DFT results

According to optB86b-vdW, V4Mo3W (Fmmm) (remark: doubtful: it includes the strain energy of another functional's geometry) has a ΔE_mix vs. Cmmm VMo and Cmmm VW of 1.180 meV atom⁻¹.